First-principles data

Pca2₁ HfO₂ with 6.25% Co on cation sites, compensated by vacancies on 3.12% of O sites (stress-free, one quasi-random Hf30Co2O62 cell, uniform polarization reversal through the tetragonal structure) was studied in GGA-PBEsol (remark: not checked against measurements), where its ferroelectric switching barrier equals 52.0 meV per formula unit, its energy offset of the reversed-polarization state from the starting state, without dopant migration equals 17.5 meV per formula unit and its spontaneous polarisation along c, taken as half the switched charge equals 46.5 μC/cm². Within r²SCAN+rVV10, the reaction Si-N + H2 → Si-H + H-N of one molecule with one Si-N bond in amorphous Si₃N₄ network (at one 1.75 Å bond picked as typical, with the attacked Si bonded to 4 N, and the leaving N to 3 Si at angles of 113° and 123° to the bond, with the molecule beside it, before it reacts) (remark: a learned potential made the glass) is found to have a Bader effective charge of the Si being attacked of 3.08 e, a q_Bader(leaving N) of -2.32 e, a Bader charge of the molecule-derived attacking H of -0.03 e and a Bader charge on the transferred H atom of -0.01 e. Within r²SCAN-D4/SMD//B3LYP-D4 with no outer waters, the aqueous half-reaction [MoO2(H2O)4]²⁺ + H⁺ + e⁻ ⇌ [MoO(OH)(H2O)4]²⁺ (remark: the same calculation in ωB97M-V/SMD missed its lab check; the method's mean absolute error on like measurements is 0.26 V) is found to have a standard electrode potential relative to the standard hydrogen electrode (SHE) of 0.27 V. The reaction Si-O + HF → Si-F + H-O of one molecule with one Si-O bond in amorphous Al₂SiO₅ network (at one 1.7 Å bond picked as typical, with the attacked Si bonded to 4 O, and the leaving O to 2 Si and 1 Al at angles of 92° and 139° to the bond) was studied in PBE0-D3(BJ) on r²SCAN+rVV10 geometries (remark: the same calculation in r2SCAN+rVV10 missed its lab check on reaction energies; a learned potential made the glass; other bonds change too; the search is unsure in glasses with a metal; includes a lasting rearrangement of the glass), where its ΔE_rxn (vs. free molecule + empty glass, negative = favourable) equals -0.04 eV. Within r²SCAN, Sr-Zr co-doped wurtzite AlN with 12.5% Sr and 12.5% Zr on the cation sites (stress-free, one quasi-random Al36Sr6Zr6N48 cell, single domain) (remark: not checked against measurements) is found to have a piezoelectric stress constant e33 of 1.30 C/m², a piezoelectric stress constant e31 of -0.58 C/m², a piezoelectric stress constant e15 of -0.33 C/m² and an effective thin-film piezoelectric coefficient e31,f of -1.11 C/m². Within r²SCAN-D4//ωB97X-D3(BJ), WO₂(OH)₂(g) dissociating to WO₂(OH)(g) and OH(g) (remark: not checked against measurements) is found to have a ΔE_diss(0 K) of 5.14 eV. An In atom (bonded to 5 O and 1 H; to 6 O without the defect; 2.19 Å from the defect) at interstitial H (charge -1; as H on metal; nearest metals In at 1.9 Å, In at 2.2 Å, Ga at 2.6 Å, Ga at 2.6 Å and Zn at 2.8 Å) in amorphous form of InGaZnO₄ was studied in r²SCAN (remark: such values missed their lab check, which had only other elements; a learned potential made the glass; usually not the lowest form at this charge), where its ¹¹⁵In NQCC (C_Q) equals -155 MHz and its asymmetry parameter η of the electric field gradient tensor equals 0.07. a pseudomorphic Ir film on Pt(100) was studied in GGA-PBEsol (remark: the same calculation in r2SCAN+rVV10 missed its lab check on wetting), where its incremental formation energy per atom of layer 1 vs. unstrained bulk metal (negative values indicate wetting) equals 0.71 eV, its layer 2 addition energy per atom, relative to the equilibrium bulk metal equals -0.15 eV, its layer 3 addition energy per atom, relative to the equilibrium bulk metal equals 0.04 eV, its areal energy cost of depositing the first monolayer from the bulk metal (negative if favorable) equals 1.49 J/m2, its cohesive energy per atom of the first monolayer on the substrate, including film–substrate bonding, vs. free atoms (positive = bound) equals 7.66 eV and its energy per atom to bury the first monolayer beneath the top substrate layer equals -0.61 eV.